DFT results

| compound | system | method | remark | result |
|---|---|---|---|---|
| Sn-O bond scission in SnF3-OSi(OH)3 (Sn silicate cluster model) by aqueous HF in the presence of H3O⁺ | etchant conc. 1 M, its parts pre-associated, 3 added explicit waters, alternate to the lowest path located, metal takes up the entering group first | LC-ωPBE-D3(BJ)/SMD//B3LYP-D4 | this method missed its lab check; the metal has fewer neighbors than in many solids, so may react far more easily than its film; the metal may hold too few waters; ωB97M-V's barriers on metals are below measured ones; forms with a further bridge, which can be much lower, were left out | overall free-energy barrier ΔG‡ (25 °C, largest climb from the reactants or any earlier minimum) 46.7 kJ mol⁻¹ |
| the aqueous cleavage of the Si-Cl bond of Si(SiH3)3-Cl (a cluster model of silicon after a halogen's etch) by HF2⁻ | 6 further explicit waters, etchant at 1 mol/L, associative path | LC-ωPBE-D3(BJ)/SMD//B3LYP-D4 | this method missed its lab check; rough, as its top isn't a saddle | overall free-energy barrier ΔG‡ (25 °C, largest climb from the reactants or any earlier minimum) 44.2 kJ mol⁻¹; log10(k_Eyring/s⁻¹) per bond at 25 °C with 1 mol/L etchant 5.1 |
| HF* on Si-terminated PtSi(011) (b < a < c) at a preadsorbed F coverage of 5.1 nm⁻² | simulation cell of 1.58 nm² in the surface plane | rev-vdW-DF2 | this method missed its lab check on clean surfaces | energy of adsorption (negative = exothermic) -0.24 eV; change in adsorbate binding energy from the clean surface (positive = weakened, negative = strengthened) -0.01 eV |
| baddeleyite (zirconia) | hafnium substituting for zirconium next to chlorine substituting for oxygen, charge 0, spin 1/2, on the O site with 3 Zr at a mean 2.09 Å, about C1 symmetry, nucleus: Zr with 7 O at 2.03 to 2.32 Å, 4.02 Å from the atom with the most spin | HSE06 hybrid DFT | - | Voronoi atomic spin population ρ 0.023 electrons; local s-channel spin population (PAW-sphere projection) 0.001 electrons; d-orbital spin population in the atom's PAW sphere 0.018 electrons |